Ta2V3Ge (P63/mmc)
functional: r2SCAN meta-GGA
mean Bader charge (Ta): 0.40 e
mean Bader charge (V): 0.17 e
mean Bader charge (Ge): -1.29 e

rhombohedral UHg2CsI6 (R-3, no. 148)
functional: r2SCAN+U
mean Bader charge (Cs): 0.85 e
mean Bader charge (Hg): -0.01 e
mean Bader charge (U): 2.02 e
mean Bader charge (I): -0.47 e

rhombohedral Ga2Mg2Sr2Ba (R-3m, no. 166)
functional: r2SCAN meta-GGA
mean Bader charge (Ba): 1.17 e
mean Bader charge (Sr): 1.18 e
mean Bader charge (Mg): 1.00 e
mean Bader charge (Ga): -2.77 e

monoclinic TiCo2Se3 (P21/m, no. 11)
functional: r2SCAN+rVV10
mean Bader charge (Co): 0.30 e
mean Bader charge (Ti): 1.56 e
mean Bader charge (Se): -0.72 e

monoclinic Mn2Ca3Li4N6 (C2/m, no. 12)
functional: r2SCAN meta-GGA
mean Bader charge (Li): 0.86 e
mean Bader charge (Ca): 1.44 e
mean Bader charge (Mn): 1.31 e
mean Bader charge (N): -1.73 e

monoclinic AuY6Te3Se2 (C2/m, no. 12)
functional: r2SCAN+rVV10
mean Bader charge (Y): 1.72 e
mean Bader charge (Au): -2.70 e
mean Bader charge (Te): -1.48 e
mean Bader charge (Se): -1.60 e

rhombohedral RhNi8La3 (R-3m, no. 166)
functional: r2SCAN meta-GGA
mean Bader charge (La): 1.29 e
mean Bader charge (Ni): -0.36 e
mean Bader charge (Rh): -0.95 e

rhombohedral Sn5Te6 (R-3m, no. 166)
functional: r2SCAN+rVV10
mean Bader charge (Sn): 0.68 e
mean Bader charge (Te): -0.56 e

tetragonal Mg4La5Ca (P4/mmm, no. 123)
functional: r2SCAN meta-GGA
mean Bader charge (La): 0.44 e
mean Bader charge (Mg): -0.71 e

Ce6WO12 (R-3)
functional: r2SCAN+U
mean Bader charge (Ce): 2.19 e
mean Bader charge (W): 2.88 e
mean Bader charge (O): -1.33 e

Sr3Al2O5Cl2 (P212121)
functional: r2SCAN meta-GGA
mean Bader charge (Sr): 1.63 e
mean Bader charge (Al): 2.56 e
mean Bader charge (O): -1.67 e
mean Bader charge (Cl): -0.84 e

trigonal IrHgTlF6 (P-31c, no. 163)
functional: r2SCAN meta-GGA
mean Bader charge (Tl): 0.95 e
mean Bader charge (Hg): 1.21 e
mean Bader charge (Ir): 1.80 e
mean Bader charge (F): -0.66 e

hexagonal AlBa (P63/mmc, no. 194)
functional: r2SCAN+rVV10
mean Bader charge (Ba): 0.77 e
mean Bader charge (Al): -0.77 e

berndtite (SnS2) (P-3m1, no. 164)
functional: r2SCAN+rVV10
mean Bader charge (Sn): 1.69 e
mean Bader charge (S): -0.84 e

monoclinic IrPdBa2O6 (C2/m, no. 12)
functional: r2SCAN meta-GGA
mean Bader charge (Ba): 1.64 e
mean Bader charge (Pd): 1.28 e
mean Bader charge (Ir): 1.70 e
mean Bader charge (O): -1.04 e

monoclinic EuNaP4O12 (P21/c, no. 14)
functional: r2SCAN meta-GGA
mean Bader charge (Na): 0.91 e
mean Bader charge (Eu): 2.31 e
mean Bader charge (P): 3.88 e
mean Bader charge (O): -1.56 e

cubic AuSr3N (Pm-3m, no. 221)
functional: r2SCAN+rVV10
mean Bader charge (Sr): 1.31 e
mean Bader charge (Au): -1.91 e
mean Bader charge (N): -2.03 e

tetragonal ordered HgTe0.5Se0.5 (P-4m2, no. 115)
functional: r2SCAN+rVV10
mean Bader charge (Hg): 0.30 e
mean Bader charge (Te): -0.15 e
mean Bader charge (Se): -0.44 e

ScSe2S (Cmcm)
functional: r2SCAN+rVV10
mean Bader charge (Sc): 1.82 e
mean Bader charge (Se): -0.28 e
mean Bader charge (S): -1.27 e

monoclinic La3GeTe2 (C2/c, no. 15)
functional: r2SCAN+rVV10
mean Bader charge (La): 1.55 e
mean Bader charge (Ge): -1.91 e
mean Bader charge (Te): -1.37 e

monoclinic NbS3 (P21/c, no. 14)
functional: r2SCAN+rVV10
mean Bader charge (Nb): 1.75 e
mean Bader charge (S): -0.58 e

hexagonal Sn2Al4La3 (P-62m, no. 189)
functional: r2SCAN meta-GGA
mean Bader charge (La): 1.25 e
mean Bader charge (Al): -0.18 e
mean Bader charge (Sn): -1.51 e

Ti2MoFe (Pmma)
functional: r2SCAN meta-GGA
mean Bader charge (Ti): 1.13 e
mean Bader charge (Mo): -1.09 e
mean Bader charge (Fe): -1.17 e

AgScCr2O8·2H2O (P-1)
functional: r2SCAN meta-GGA
mean Bader charge (Ag): 0.84 e
mean Bader charge (Sc): 2.19 e
mean Bader charge (Cr): 2.20 e
mean Bader charge (O): -1.01 e
mean Bader charge (H): 0.66 e

monoclinic SnTiNiS3 (P21/m, no. 11)
functional: r2SCAN meta-GGA
mean Bader charge (Ni): 0.22 e
mean Bader charge (Ti): 1.80 e
mean Bader charge (Sn): 0.97 e
mean Bader charge (S): -1.00 e

orthorhombic Pt2IrLi (Cmmm, no. 65)
functional: r2SCAN meta-GGA
mean Bader charge (Li): 0.87 e
mean Bader charge (Ir): -0.09 e
mean Bader charge (Pt): -0.39 e

orthorhombic ZrK2TeSe2 (Cmcm, no. 63)
functional: r2SCAN+rVV10
mean Bader charge (K): 0.82 e
mean Bader charge (Zr): 1.90 e
mean Bader charge (Te): -1.13 e
mean Bader charge (Se): -1.21 e

orthorhombic SnSb2Te4 (Cmcm, no. 63)
functional: r2SCAN+rVV10
mean Bader charge (Sn): 0.70 e
mean Bader charge (Sb): 0.63 e
mean Bader charge (Te): -0.49 e

monoclinic Al6GaZn5 (C2/m, no. 12)
functional: r2SCAN meta-GGA
mean Bader charge (Zn): -0.39 e
mean Bader charge (Ga): -0.63 e
mean Bader charge (Al): 0.43 e

tetragonal Bi4Pd3RhSr2 (P-4m2, no. 115)
functional: r2SCAN+rVV10
mean Bader charge (Sr): 1.44 e
mean Bader charge (Rh): -0.67 e
mean Bader charge (Pd): -0.69 e
mean Bader charge (Bi): -0.03 e

cubic AlPtRuFe (F-43m, no. 216)
functional: r2SCAN meta-GGA
mean Bader charge (Fe): 0.76 e
mean Bader charge (Ru): -1.01 e
mean Bader charge (Pt): -1.85 e
mean Bader charge (Al): 2.09 e

monoclinic Co3EuO6 (C2/m, no. 12)
functional: r2SCAN+U
mean Bader charge (Eu): 2.12 e
mean Bader charge (Co): 1.48 e
mean Bader charge (O): -1.10 e